{"formula": "Bi3SbTe6", "sg": "R-3m", "case": "Te-site Br, ordered-alloy cell, site 3a, Bi coordination number 6, mean interatomic distance to these Bi atoms 3.26 Å", "xc": "r2SCAN+rVV10", "net atomic charge of Br from Bader analysis, defect charge state +1 [e]": -0.64}
{"formula": "cubic AlSb", "case": "Sb-site Br", "xc": "r2SCAN+rVV10", "net atomic charge of Br from Bader analysis, defect charge state +2 [e]": -0.85, "net atomic charge of Br from Bader analysis, defect charge state 0 [e]": -0.91}